Simulation summary

1. Al5InN2P4 (Pm): MACE-MPA-0 (machine-learned potential) volume 17.7 Å³/atom
2. CdI2-type platinum diselenide, nanosheet, 5 ML: PBE+D3(BJ) cleavage energy 0.75 J/m2
3. In3 O6 Sc1 (R3, #146), Cd_In center (site 2 of 3), sublattice concentration 1/12: PBEsol lattice constant a 5.473 Å, lattice constant c 14.53 Å, mean distance from the doped site to its 6 nearest neighbours 2.273 Å, change in volume per atom 0.621 %
4. Br1 Cl1 N2 Zr2, Ta_Zr center (site 1 of 2) in a sheet, sublattice concentration 1/8: PW91 (remark: doubtful) work function 4.69 eV
5. As2 Fe1 K1 Mn1 (Cmme, #67), (110) surface, 9.7 Å thin film: LDA net moment 0.65 μB/atom
6. Be1 Cd1 S1 Se1 (R3m, #160), (11-20) surface, 5.8 Å thin film: TPSS electron affinity 3.63 eV
7. molybdenum diboride (P63/mmc, #194): PBEsol (remark: without LO-TO splitting) top optical phonon 770 cm-1
8. Ge1 Si1 Ta1 (Fdd2, #43), (010) surface, 4.4 Å thin film: LDA mean distance to the nearest neighbour 2.526 Å, distance between the film's outermost nuclei 2.761 Å, shortest distance between two atoms 2.466 Å